Calculated properties

Crystal & Case & Theory & Si(central)–Si(leaving) bond length [Å] \\
\hline
intermediate in the aqueous cleavage of the Si-Si bond of SiH2(OH)-Si(SiH3)2GeH3 (a cluster model of SiGe) by water & 3 further explicit waters, in pure water, direct path with no adduct; at this point: with the bond broken and a new group on the center & B3LYP-D4/C-PCM & 3.973 \\